We ran r²SCAN+rVV10 on the (130) surface of SrHf4N6 (space group Cmcm) and found that its ionization potential (IP) is 3.65 eV.

We ran DFT-HSE06 on Zn2PI (space group I-42d, #122) and found that its magnetization M is 0.00 μ_B/atom.

When the (010) face of AgSnON (space group Pmc21, #26) is calculated with DFT-r2SCAN, the specific surface energy is 0.84 J/m².

When CsAs3O8 (space group C2/c, #15) is calculated with DFT-HSE06, the calculated direct band gap is 4.65 eV, the theoretical density is 4.55 g/cm^3 and the signed distance to the hull of all other phases (positive above) is -47 meV per atom.

We ran r²SCAN, quasi-harmonic to first order on rocksalt zirconium(III) nitride and found that its mean linear thermal expansion coefficient at 300 K from r2SCAN is 6.7 ×10⁻⁶ K⁻¹, its r2SCAN average linear TEC in the range 300–1000 K is 7.88 ×10⁻⁶ K⁻¹, its average Grüneisen parameter at 300 K (r2SCAN) is 1.87 and its r2SCAN thermal pressure coefficient at 300 K is 5.18 MPa/K. Experimentally, ZrN (Fm-3m) has a linear thermal expansion coefficient of 7.24 10⁻⁶/K (fcc).

We ran r²SCAN with the gap of HSE06, with independent particles on BaCaGe (space group Pnma, #62) and found that its largest principal refractive index in the long-wavelength limit is 3.76 and its effective single-oscillator energy is 1.7 eV.

When Rb2Cd3O4 (space group Cm) is calculated with DFT-r2SCAN, the average volume per atom is 19.1 Å³ per atom.

We ran r²SCAN+U on Bi2NiO6 (space group P312, #149) (temperature: 300, grain: 20) and found that its c-axis lattice thermal conductivity at 300 K from the Boltzmann transport equation with r2SCAN+U is 4.96 W/(m K).

When the (102) face of BaRhIn3Sn (space group Pmma, #51) is calculated with DFT-r2SCAN, the specific surface energy is 0.69 J/m².

When CaIn2F8 (space group C2/m, #12) is calculated with DFT-HSE06, the calculated Eg is 6.71 eV.

When Zr11VO24 (space group P1, #1) is calculated with r²SCAN, with HSE06's ε∞, the maximum thickness-extensional electromechanical coupling k_t² is 0.3 %, the g33,max is 13.0 mV m/N, the max. harvester FoM e31,f²/ε is 0.8 GPa and the maximum thickness-shear electromechanical coupling coefficient k² is 0.6 %.

When the (010) surface of CsYHgSe3 (space group Cmcm) is calculated with DFT-r2SCAN, the specific surface energy is 0.22 J/m².

We ran r²SCAN+DMFT at 600 K with J = 1.15 eV and a fixed double counting, paramagnetic, with an assumed rate for phonons on ZrMnIr (space group Imma) (j: 1.15, double counting: fixed, bands: r2scan, kelvin: 600) and found that its DMFT resistivity in the paramagnetic state at 600 K is 124 μΩ-cm and its DMFT thermopower in the paramagnetic state at 600 K is 2 μV/K.

When TmPdP (space group Pnma) is calculated with r²SCAN+rVV10, the average volume per atom is 17.1 Å³ per atom.

When Ti4CN3 (space group R-3m, #166) is calculated with time-dependent r²SCAN, the position of the main maximum of −Im(1/ε) in TD-DFT is 25.0 eV.

When SrCa3La2Bi2O12 (space group P1, #1) is calculated with r²SCANh, the calculated direct band gap is 4.13 eV, the theoretical density is 6.26 g/cm^3 and the signed distance to the hull of all other phases (positive above) is 4 meV per atom.